Computed values

hexagonal wurtzite ZnO, (0001) film, +3% epitaxial strain | LDA (remark: not checked against measurements) | longitudinal acoustic velocity along c (open circuit): 5.98 km s⁻¹
Zn and V co-doped wurtzite AlN (16.7% and 8.33% of cation sites, respectively), 0 GPa, Al36Zn8V4N48 quasirandom supercell, single configuration | LDA (remark: the gap is narrow, which makes responses unsure) | longitudinal acoustic velocity along c (open circuit): 9.50 km s⁻¹
wurtzite GaN containing 50 at.% scandium relative to total cations, (0001) thin film under -3% biaxial strain, one quasirandom Ga24Sc24N48 supercell | r2SCAN+rVV10 (remark: not checked against measurements) | longitudinal acoustic velocity along c (open circuit): 7.23 km s⁻¹
wurtzite AlN containing 16.7 at.% scandium relative to total cations, 0 GPa, Al40Sc8N48 quasirandom supercell, single configuration | LDA | longitudinal acoustic velocity along c (open circuit): 9.63 km s⁻¹
wurtzite Al0.75Sc0.25N containing 8.33 at.% lanthanum relative to total cations, (0001) thin film under +3% biaxial strain, one quasirandom Al32Sc12La4N48 supercell | PBEsol (remark: not checked against measurements) | longitudinal acoustic velocity along c (open circuit): 7.75 km s⁻¹
Mg and Zr co-doped wurtzite GaN (16.7% and 16.7% of cation sites, respectively), (0001) thin film under 0% biaxial strain, one quasirandom Ga32Mg8Zr8N48 supercell | r2SCAN (remark: not checked against measurements) | longitudinal acoustic velocity along c (open circuit): 7.07 km s⁻¹
Zn and Si co-doped wurtzite Al0.75Sc0.25N (2.08% and 2.08% of cation sites, respectively), 0 GPa, Al34Sc12SiZnN48 quasirandom supercell, single configuration | r2SCAN+rVV10 | longitudinal acoustic velocity along c (open circuit): 9.34 km s⁻¹
Al0.67Sc0.33N:P (wurtzite, 8.33% of anion sites substituted), 0 GPa, Al32Sc16P4N44 quasirandom supercell, single configuration | LDA | longitudinal acoustic velocity along c (open circuit): 8.71 km s⁻¹
wurtzite GaN with Lu on 50% of the cation sites, stress-free, one quasi-random Ga24Lu24N48 cell | r2SCAN+rVV10 (remark: not checked against measurements) | longitudinal acoustic velocity along c (open circuit): 5.05 km s⁻¹
Mg and Zr co-doped wurtzite AlN (12.5% and 12.5% of cation sites, respectively), 0 GPa, Al36Mg6Zr6N48 quasirandom supercell, single configuration | r2SCAN | longitudinal acoustic velocity along c (open circuit): 9.12 km s⁻¹
wurtzite Al0.83Sc0.17N containing 4.17 at.% lanthanum relative to total cations, 0 GPa, Al38Sc8La2N48 quasirandom supercell, single configuration | PBEsol | longitudinal acoustic velocity along c (open circuit): 9.02 km s⁻¹
Li and B co-doped wurtzite ZnO (8.33% and 8.33% of cation sites, respectively), 0 GPa, Zn40Li4B4O48 quasirandom supercell, single configuration | HSE06 (remark: not checked against measurements) | longitudinal acoustic velocity along c (open circuit): 6.30 km s⁻¹
wurtzite Al0.67Sc0.33N containing 12.5 at.% indium relative to total cations, 0 GPa, Al26Sc16In6N48 quasirandom supercell, single configuration | PBEsol | longitudinal acoustic velocity along c (open circuit): 7.72 km s⁻¹
wurtzite Al0.75Sc0.25N with Si on 2.08% of the cation sites and C on 2.08% of the anion sites, stress-free, one quasi-random Al35Sc12SiCN47 cell | r2SCAN+rVV10 | longitudinal acoustic velocity along c (open circuit): 9.36 km s⁻¹
wurtzite AlN containing 25 at.% scandium relative to total cations, (0001) thin film under 0% biaxial strain, one quasirandom Al36Sc12N48 supercell | r2SCAN (remark: not checked against measurements) | longitudinal acoustic velocity along c (open circuit): 9.38 km s⁻¹
Li and Zr co-doped wurtzite GaN (4.17% and 8.33% of cation sites, respectively), 0 GPa, Ga42Zr4Li2N48 quasirandom supercell, single configuration | PBEsol (remark: not checked against measurements) | longitudinal acoustic velocity along c (open circuit): 7.38 km s⁻¹
Sr and Hf co-doped wurtzite GaN (4.17% and 4.17% of cation sites, respectively), 0 GPa, Ga44Sr2Hf2N48 quasirandom supercell, single configuration | r2SCAN (remark: not checked against measurements) | longitudinal acoustic velocity along c (open circuit): 7.41 km s⁻¹
wurtzite AlN with Be on 18.8% of the cation sites and compensating vacancies on 6.25% of the N sites, 0 GPa, Al39Be9N45 quasirandom supercell, single configuration | LDA | longitudinal acoustic velocity along c (open circuit): 10.53 km s⁻¹
Mg and Ta co-doped wurtzite AlN (25% and 12.5% of cation sites, respectively), 0 GPa, Al30Mg12Ta6N48 quasirandom supercell, single configuration | LDA | longitudinal acoustic velocity along c (open circuit): 7.73 km s⁻¹
wurtzite AlN containing 25 at.% ytterbium relative to total cations, 0 GPa, Al36Yb12N48 quasirandom supercell, single configuration | r2SCAN+rVV10 | longitudinal acoustic velocity along c (open circuit): 7.41 km s⁻¹
wurtzite GaN containing 16.7 at.% lutetium relative to total cations, (0001) thin film under +2% biaxial strain, one quasirandom Ga40Lu8N48 supercell | r2SCAN+rVV10 (remark: not checked against measurements) | longitudinal acoustic velocity along c (open circuit): 6.50 km s⁻¹
wurtzite AlN with Zn on 8.33% of the cation sites and Hf on 8.33% of the cation sites, (0001) film at -1% biaxial strain, one quasi-random Al40Zn4Hf4N48 cell | LDA (remark: not checked against measurements) | longitudinal acoustic velocity along c (open circuit): 9.05 km s⁻¹
wurtzite GaN with Ca on 16.7% of the cation sites and Si on 16.7% of the cation sites, (0001) film at -2% biaxial strain, one quasi-random Ga32Ca8Si8N48 cell | r2SCAN (remark: not checked against measurements) | longitudinal acoustic velocity along c (open circuit): 7.72 km s⁻¹
wurtzite GaN with La on 8.33% of the cation sites, (0001) film at 0% biaxial strain, one quasi-random Ga44La4N48 cell | LDA (remark: not checked against measurements) | longitudinal acoustic velocity along c (open circuit): 7.40 km s⁻¹
wurtzite Zn0.67Mg0.33O with Ti on 2.08% of the cation sites and compensating vacancies on 2.08% of the cation sites, stress-free, one quasi-random Zn30Mg16TiO48 cell | PBEsol (remark: not checked against measurements) | longitudinal acoustic velocity along c (open circuit): 6.34 km s⁻¹
scandium-doped wurtzite AlN (33.3% of cation sites) with dopants filling consecutive basal planes in turn, no external stress, supercell composition Al32Sc16N48 | LDA | longitudinal acoustic velocity along c (open circuit): 9.12 km s⁻¹
wurtzite Al0.75Sc0.25N containing 2.08 at.% lanthanum relative to total cations, 0 GPa, Al35Sc12LaN48 quasirandom supercell, single configuration | r2SCAN | longitudinal acoustic velocity along c (open circuit): 9.18 km s⁻¹
wurtzite AlN with Be on 8.33% of the cation sites and Si on 8.33% of the cation sites, stress-free, one quasi-random Al40Be4Si4N48 cell | r2SCAN | longitudinal acoustic velocity along c (open circuit): 11.06 km s⁻¹
wurtzite AlN with Li on 8.33% of the cation sites and Ti on 16.7% of the cation sites, stress-free, one quasi-random Al36Ti8Li4N48 cell | HSE06 | longitudinal acoustic velocity along c (open circuit): 9.43 km s⁻¹
wurtzite Al0.75Sc0.25N with Zr on 6.25% of the cation sites and compensating vacancies on 2.08% of the cation sites, (0001) film at +3% biaxial strain, one quasi-random Al32Sc12Zr3N48 cell | r2SCAN+rVV10 (remark: not checked against measurements) | longitudinal acoustic velocity along c (open circuit): 7.94 km s⁻¹
Zn and Zr co-doped wurtzite AlN (8.33% and 8.33% of cation sites, respectively), (0001) thin film under -1% biaxial strain, one quasirandom Al40Zn4Zr4N48 supercell | r2SCAN+rVV10 (remark: not checked against measurements) | longitudinal acoustic velocity along c (open circuit): 9.86 km s⁻¹
Ca and Si co-doped wurtzite AlN (4.17% and 4.17% of cation sites, respectively), 0 GPa, Al44Ca2Si2N48 quasirandom supercell, single configuration | r2SCAN | longitudinal acoustic velocity along c (open circuit): 10.90 km s⁻¹